optB88-vdW run on titanium tetrachloride (#13), with the lattice vectors of HfCl4 finished: theoretical band gap = 2.27 eV
PBE run on Ni2CuSn (#216), pressurized to 2 GPa finished: theoretical band gap = 0.00 eV
r²SCAN run on Fe2CoGa (#225) finished: density of states within about 0.2 eV of the Fermi level = 0.638 states/eV per atom, mean Fermi velocity = 4.448 10⁵ m/s, spin polarisation near the Fermi level = -54.36 %, largest spin moment on one atom = 2.608 μB
PBE run on PtPd2 (#139), uniaxial strain ∥ [100]: +2%, transverse dimensions constant finished: mean distance to the nearest neighbour = 2.788 Å, shortest distance from Pt to its first shell of neighbours = 2.788 Å, longest distance from Pt to its first shell of neighbours = 2.844 Å
PBEsol run on Cu6SnGe (Pmm2) finished: volume = 13.0 Å³/atom
MACE-MPA-0 (machine-learned potential) run on VSiC2 (#186), ε_[1-100] = -2.25%, uniaxial finished: volume = 11.0 Å³/atom
LDA+SOC run on Ta3NbS7Se (#156) (remark: doubtful) finished: density of states within about 0.4 eV of the Fermi level = 0.651 states/eV per atom
PBE+D3(BJ) run on InGaSSe (#6), ε_[100] = -0.75%, uniaxial finished: volume = 25.2 Å³/atom